formula; space group; theory; remark; energy of mixing from GaSb and InSb in the F-43m structure [meV/atom]
InGa3Sb4; P-43m; r²SCANh; doubtful: it includes the strain energy of another functional's geometry; 14.99
CuAu-ordered InGaSb2; P-4m2; LDA; doubtful: it includes the strain energy of another functional's geometry; 15.59